At the DFT-PBEsol level, ordered Sn0.25Si0.75 in No. 160 (constrained to the GeSi3 lattice) (remark: without LO-TO splitting) shows a highest phonon wavenumber at q = 0 (without LO–TO splitting) of 528 cm⁻¹.